Computed values

Hf2TiO6 [P42/mnm], (001) surface, 9.4 Å film | DFT (LDA) | ionization potential: 5.5 eV
Mo3S4Se4Ti [P3m1], Cl_S (site 1 of 4), sublattice concentration 1/16 | HISS | density of states within about 0.4 eV of the Fermi level: 0.133 states/eV per atom
LiNa2S4Ta [P-42m], Va_Li[0], calculated in a cell of 32 atoms | DFT (LDA) | net spin moment of the cell: 1 μB | largest spin moment on one atom: 0.104 μB
(11-20)-oriented CdS surface [R3m], 4.1 Å thick | DFT (r2SCAN) | ionization potential: 6.3 eV [expt.: CdS (P63mc): ionisation energy 7.21 eV]
Cr2Mn3RbS8 [C2/m] | SOGGA11 | net moment: 0.9 μB per atom
ScZrP2 [R-3m], Hf substituting for Zr, 1 in 7 | OFR2 | density of states within about 0.4 eV of the Fermi level: 0.367 states/eV per atom
O6Pb3Sn [R-3] | DFT-PBEsol | elastic Debye temperature: 311.9 K
CaPd2Sn [Pna21], (100) surface, 3.7 Å film | hybrid DFT (HSE06) | computed band gap: 0.0 eV
GaSn3Zr5 [P63/mcm], Ta_Zr (8-fold site), sublattice concentration 1/20 | DFT-PBEsol | density of states within about 0.4 eV of the Fermi level: 0.594 states/eV per atom
RhGaO4 [I41md] | SevenNet-l3i5 (machine-learned potential) (remark: without LO-TO splitting) | top optical phonon: 668 cm⁻¹
Nb3WMo2 [Cmmm], (100) surface, 4.5 Å film | DFT (r2SCAN) | mean distance to the nearest neighbour: 2.636 Å | distance between the film's outermost nuclei: 2.822 Å | shortest distance between two atoms: 2.595 Å
(10-11)-oriented AuPd2Sn4 surface [R-3m], 11.2 Å thick | DFT (r2SCAN) | surface energy: 0.7 J/m²
(11-20)-oriented Al2Si2Yb surface [P-3m1], 12.4 Å thick | hybrid DFT (HSE06) | computed band gap: 0.0 eV
AuSiY, (001) thin film, slab thickness of about 12 Å, surface indexed in the ordered cell | hybrid DFT (HSE06) | computed band gap: 0.0 eV
(001)-oriented NbNi2 surface [Cmcm], 11.0 Å thick | DFT-PBEsol | work function: 4.7 eV
Bi2SSeTe [Pm] | PET-OMat-S+D3(BJ) (machine-learned potential) | bulk modulus: 35 GPa
(110)-oriented In5TiZr4 surface [P4/mmm], 4.4 Å thick | r2SCAN+SOC (remark: doubtful: it includes the strain energy of another functional's geometry) | surface energy: 1.4 J/m²
AuIn2Na3 [Fd-3m], In_Au[0], 24-atom cell, μi = μi(pure element) | DFT-PBEsol | defect formation energy: 0.8 eV
(101)-oriented GaSiZr4 surface [P4/mcc], 8.3 Å thick | vdW-DF3-opt2 | density of states within about 0.2 eV of the Fermi level: 0.983 states/eV per atom
Ge4InPd3Sr2 [C222] | DFT (r2SCAN) | density of states within about 0.4 eV of the Fermi level: 0.404 states/eV per atom
SrPd4Bi2 [I4/mcm] | r2SCAN+D3(BJ)-ATM+SOC | density of states within about 0.4 eV of the Fermi level: 0.497 states/eV per atom
(100)-oriented Hg2MgSe3 surface [Imm2], 4.3 Å thick | DFT (r2SCAN) | electron affinity: 3.9 eV
ScCuSeS [Cm] | r2SCAN+D3(BJ)-ATM | mean electronic relative permittivity: 10.00 | long-wavelength refractive index (mean over directions): 3.163
SnGe2 [Imma], (001) surface, 6.0 Å film, hydrogen-capped | HSEsol (remark: doubtful: this k-mesh is coarse for a metal) | ionization potential: 4.8 eV